Calculated properties

According to DFT-HSE06, Ca₂AlTaO₆ [Fm3̄m] (on the lattice of Sr2AlTaO6) has a mean distance to the nearest neighbour of 2.088 Å and a mean distance from the Ca site to its 12 nearest neighbours of 2.752 Å.
At the DFT-r2SCAN level, Ta₂Ni₃Ir [R3̄m] (on the lattice of Ta2CoNi3) shows a mean distance to the nearest neighbour of 2.498 Å and a mean distance from the Ir site to its 6 nearest neighbours of 2.378 Å.
At the DFT-r2SCAN level, CdPb₂Se₃ [P3̄m1] (on the lattice of MgPb2Se3) shows a mean distance to the nearest neighbour of 2.947 Å and a mean distance from the Cd site to its 6 nearest neighbours of 2.858 Å.
According to DFT-PBEsol, Ti2N [Pnnm] (on the lattice of Hf2N) has a mean distance to the nearest neighbour of 2.161 Å and a mean distance from the Ti site to its 3 nearest neighbours of 2.209 Å.
According to DFT-r2SCAN, Ca₄As₂BrI [R3̄m] (+4.5% shear strain between [11-20] and [1-100]) has a mean distance to the nearest neighbour of 2.974 Å, a shortest distance from I to its first shell of neighbours of 3.361 Å and a longest distance from I to its first shell of neighbours of 3.437 Å.
According to DFT-r2SCAN, hexagonal VSi₂ (+2% biaxial strain in the (11-20) plane, other dimensions held) has a mean distance to the nearest neighbour of 2.513 Å, a shortest distance from Si to its first shell of neighbours of 2.503 Å and a longest distance from Si to its first shell of neighbours of 2.709 Å.
At the DFT-r2SCAN level, NiSi₂ [Fm3̄m] (+4.5% shear strain between [110] and [001]) shows a mean distance to the nearest neighbour of 2.305 Å, a shortest distance from Ni to its first shell of neighbours of 2.305 Å and a longest distance from Ni to its first shell of neighbours of 2.357 Å.
At the DFT-r2SCAN level, Mo₂ZrN [Cmmm] (on the lattice of Hf2ZrN) shows a mean distance to the nearest neighbour of 2.245 Å and a mean distance from the Mo site to its 2 nearest neighbours of 2.183 Å.
According to DFT-r2SCAN, In₂Al₂NP₃ [Amm2] (-4.5% biaxial strain in the (001) plane, other dimensions held) has a mean distance to the nearest neighbour of 2.156 Å, a shortest distance from Al to its first shell of neighbours of 1.899 Å and a longest distance from Al to its first shell of neighbours of 1.899 Å.
According to DFT-r2SCAN, In₃PS₃ [Cm] (on the lattice of In3AsS3) has a mean distance to the nearest neighbour of 2.474 Å and a mean distance from the P site to its 4 nearest neighbours of 2.565 Å.
At the DFT-r2SCAN level, TiO₂(B) [C2/m] (+1% uniaxial strain along [010], other dimensions held) shows a mean distance to the nearest neighbour of 1.858 Å, a shortest distance from O to its first shell of neighbours of 1.766 Å and a longest distance from O to its first shell of neighbours of 2.131 Å.
According to HSE06+D3, Cd₂Al₂Se₅ [P3̄m1] (on the lattice of Mg2Al2Se5) has a mean distance to the nearest neighbour of 2.466 Å and a mean distance from the Cd site to its 6 nearest neighbours of 2.746 Å.
According to DFT-r2SCAN, Na2PdH6 [Fm-3m] (+3% uniaxial strain along [001], other dimensions held) has a mean distance to the nearest neighbour of 1.837 Å, a shortest distance from H to its first shell of neighbours of 1.624 Å and a longest distance from H to its first shell of neighbours of 1.624 Å.
At the DFT-HSE06 level, KCoO₂ [P4/nmm] (+2% biaxial strain in the (001) plane, other dimensions held) (remark: not the ground state) shows a mean distance to the nearest neighbour of 2.068 Å, a shortest distance from O to its first shell of neighbours of 1.720 Å and a longest distance from O to its first shell of neighbours of 2.070 Å.
At the DFT-r2SCAN level, ε-Cu₃Sn [Pmmn] (+1.6% biaxial strain in the (001) plane, other dimensions held) shows a mean distance to the nearest neighbour of 2.628 Å, a shortest distance from Sn to its first shell of neighbours of 2.739 Å and a longest distance from Sn to its first shell of neighbours of 2.790 Å.
At the DFT-r2SCAN level, InGa₂AlP₄ [P4̄2m] (+1% biaxial strain in the (001) plane, other dimensions held) shows a mean distance to the nearest neighbour of 2.410 Å, a shortest distance from In to its first shell of neighbours of 2.527 Å and a longest distance from In to its first shell of neighbours of 2.527 Å.
At the r2SCAN+rVV10 level, AlSiTe3 [C2/m] (+1.5% biaxial strain in the (001) plane, other dimensions held) shows a mean distance to the nearest neighbour of 2.545 Å, a shortest distance from Al to its first shell of neighbours of 2.852 Å and a longest distance from Al to its first shell of neighbours of 2.865 Å.
According to DFT-PBEsol, Cu2InSnSb2 [R3m] (on the lattice of Au2InSnSb2) has a mean distance to the nearest neighbour of 2.850 Å and a mean distance from the Cu site to its 8 nearest neighbours of 2.900 Å.
At the DFT-r2SCAN level, Au₂CuAl [P4/mmm] (on the lattice of Pt2CuAl) shows a mean distance to the nearest neighbour of 2.643 Å and a mean distance from the Au site to its 12 nearest neighbours of 2.698 Å.
According to DFT-r2SCAN, Sn7Se5Te2 [R-3m] (+6.75% shear strain between [11-20] and [0001]) has a mean distance to the nearest neighbour of 2.956 Å, a shortest distance from Sn to its first shell of neighbours of 2.912 Å and a longest distance from Sn to its first shell of neighbours of 3.226 Å.
According to DFT-r2SCAN, Rh₂PtInB [P4/mmm] (on the lattice of Rh2NiInB) has a mean distance to the nearest neighbour of 2.165 Å and a mean distance from the Pt site to its 2 nearest neighbours of 1.943 Å.
According to DFT-r2SCAN, YRh3Al2 [P6/mmm] (on the lattice of YCu3Al2) has a mean distance to the nearest neighbour of 2.580 Å and a mean distance from the Rh site to its 8 nearest neighbours of 2.557 Å.
At the DFT-r2SCAN level, In₄Al₂As₃Sb₃ [P3m1] (on the lattice of In4Al2P3Sb3) shows a mean distance to the nearest neighbour of 2.594 Å and a mean distance from the As site to its 4 nearest neighbours of 2.606 Å.
At the DFT-r2SCAN level, Ba₂MgIn₃ [Cm] (+1.5% biaxial strain in the (001) plane, other dimensions held) shows a mean distance to the nearest neighbour of 3.235 Å and a shortest distance from Ba to its first shell of neighbours of 3.595 Å.